We ran r²SCAN on InPO4 [I41/amd] and found that its nearest neighbours (P–O) is 1.54 Å and its nearest neighbours (In–O) is 2.21 Å.
We ran r²SCAN on PtCu2Zn [I-4m2] and found that its nearest neighbours (Cu–Cu) is 2.62 Å, its nearest neighbours (Pt–Cu) is 2.62 Å and its nearest neighbours (Pt–Zn) is 2.62 Å.